DFT results

Task: estimate the DFT-HSE06 result for Ge substituting for In in Zr5InPb3 (space group P63/mcm) (1 in 4).
Answer: substitution energy -1.53 eV

Q: What does DFT (LDA) give for BaSiGe (space group Amm2, No. 38)?
A: The theoretical band gap is 0.00 eV.

Task: estimate the DFT-HSE06 result for the zircon LuVO4 (100) surface (film thickness 3.5 Å).
Answer: theoretical smallest direct gap 5.152 eV
Experiment gives bulk LuVO4 (I41/amd) a band gap of 3.8 eV (single crystal).

Task: estimate the DFT-r2SCAN result for the Ni3Ge2 (0001) surface (space group R-3m, No. 166) (film thickness 6.1 Å).
Answer: work function 4.72 eV

Task: estimate the DFT-r2SCAN result for a V_K[0] center in KNa2PO3S (space group Cm, No. 8) (32-site supercell).
Answer: mean outward shift of the defect site's first shell of neighbours 0.114 Å and largest shift of a host atom 0.442 Å

Task: estimate the DFT-r2SCAN result for Mg15ReP8N24 (space group P1, No. 1).
Answer: theoretical widest gap near the Fermi level 1.088 eV and theoretical gap between filled and empty levels 1.088 eV

Q: What does DFT-HSE06 give for Na2ThAg2Se4 (space group C2/m)?
A: The shortest distance between two atoms is 2.642 Å.

Q: What does r²SCAN+D3(BJ) give for a neutral Sn vacancy in CsKZnSn (space group P21/m) (32-atom cell, from the pure elements)?
A: The formation energy is 2.30 eV.

Task: estimate the r²SCAN+rVV10 result for the Sc4S (10-11) surface (space group R-3m, No. 166) (film thickness 11.7 Å).
Answer: work function 2.92 eV

Q: What does DFT-r2SCAN give for an As_O center (next to 1 Cu) in a sheet of Sn3CuO4 (x_As = 12.5%)?
A: The work function is 5.05 eV.

Q: What does DFT (LDA) give for AlN (space group P42/mnm, No. 136)?
A: The theoretical widest gap near the Fermi level is 3.927 eV and the theoretical gap between filled and empty levels is 3.927 eV.
In the lab, AlN (wurtzite, P63mc) shows a band gap of 6.2 eV (298 K).

Q: What does SCAN give for SrPbHf2O6 (space group Cm)?
A: The theoretical band gap is 3.02 eV.

Q: What does DFT-HSE06 give for Y substituting for Bi in GeBi2Te4 (space group R-3m) (12.5% Y)?
A: The theoretical widest gap near the Fermi level is 1.272 eV and the theoretical gap between filled and empty levels is 1.272 eV.
Experiment gives undoped GeBi2Te4 (R-3m) a band gap of 0.2 eV (0 K).

Task: estimate the DFT-PBEsol result for the Nb2Ru3Al (110) surface (space group P4/mmm, No. 123) (film thickness 4.4 Å).
Answer: work function 4.63 eV

Q: What does PBEsol+SOC give for WCrO4 (space group Cmmm, No. 65) (remark: not the ground state)?
A: The magnetic moment is 0.54 μB/atom.

Q: What does HISS give for a v_V[0] center in V2Al3 (space group C2/m, No. 12) (30-site supercell)?
A: The density of states within about 0.4 eV of the Fermi level is 0.288 states/eV per atom.

Q: What does PET-OMat-S (machine-learned potential) give for a V_Ni[0] center in LaNiSiN (space group P4/nmm, No. 129) (32-atom host supercell, chemical potentials taken from the elemental phases)?
A: The formation energy is 2.14 eV.

Q: What does MN12-L give for Cu3AsS4 (space group P-43m, No. 215)?
A: The density of states within about 0.4 eV of the Fermi level is 0.292 states/eV per atom.

Q: What does PET-OMAD-S (machine-learned potential) give for SnPb2P2Se6 (space group P3, No. 143)?
A: The formation energy is -0.26 eV/atom.

Task: estimate the DFT-PBEsol result for zircon TbVO4 (remark: doubtful: the run may have ended in a false, metastable or unconverged electronic or spin state).
Answer: largest spin moment on one atom 5.856 μB

Q: What does MACE-MPA-0 (machine-learned potential) give for a Ge_Pt[0] center in skutterudite LaPt4Ge12 (34-atom host supercell, chemical potentials taken from the elemental phases)?
A: The formation energy is 1.87 eV.

Task: estimate the DFT-PBEsol result for Hf4TiVN4 (space group Cm, No. 8).
Answer: density of states within about 0.4 eV of the Fermi level 0.446 states/eV per atom, shear modulus (Hill average) 133.1 GPa, Young's modulus (Hill average) 333.1 GPa, highest zone-centre vibration of the computed cell 659.6 cm⁻¹, energy of mixing from Hf2TiN2 and Hf2VN2 in the C2/m structure 8.480 meV/atom and Poisson's ratio (Hill average) 0.251

Q: What does PET-MAD-S 1.6+D3(BJ) (machine-learned potential) give for HgZnSTe (space group Cm, No. 8)?
A: The elastic Debye temperature is 180.4 K.

Task: estimate the DFT-r2SCAN result for the ZrCoNiSn (110) surface (space group F-43m, No. 216) (film thickness 4.4 Å).
Answer: density of states within about 0.2 eV of the Fermi level 1.081 states/eV per atom

Q: What does DFT-r2SCAN give for a Mo_Bi[0] center in MoBiF6 (space group R-3, No. 148) (32-atom host supercell, chemical potentials taken from the elemental phases)?
A: The formation energy is -0.01 eV.

Task: estimate the r²SCAN-L result for NaGeP (space group P63mc) (remark: doubtful: it includes the strain energy of another functional's geometry).
Answer: formation energy -0.36 eV/atom

Task: estimate the DFT-PBEsol result for MgZn2CdO4 (space group Pmmm, No. 47).
Answer: electron effective mass 0.18 m_e

Task: estimate the DFT-HSE06 result for the PtNi2Cu3 (11-20) surface (space group P-6m2, No. 187) (film thickness 7.7 Å).
Answer: magnetic moment 0.23 μB/atom

Task: estimate the DFT (LDA) result for a V_Te[0] center (site 2 of 2) in Ag5BiTe6 (space group C2/m, No. 12) (36-atom host supercell, chemical potentials taken from the elemental phases) (remark: doubtful: it includes the strain energy of another functional's geometry).
Answer: formation energy 1.03 eV

Task: estimate the DFT-HSE06 result for the Ba8La (100) surface (space group I4/mmm, No. 139) (film thickness 19.0 Å) (remark: doubtful: it includes the strain energy of another functional's geometry).
Answer: surface energy 0.37 J/m2

Task: estimate the DFT-HSE06 result for a V_F[0] center in GdSF (space group P4/nmm, No. 129) (24-atom host supercell, chemical potentials taken from the elemental phases) (remark: doubtful: it includes the strain energy of another functional's geometry).
Answer: formation energy 6.22 eV

Q: What does DFT-r2SCAN give for a film with its surfaces parallel to the (010) planes of Hf3Ti2In (approximately 13 Å in thickness, {110}-oriented in the parent tetragonal frame, aluminum in place of the outermost titanium)?
A: The work function is 4.09 eV.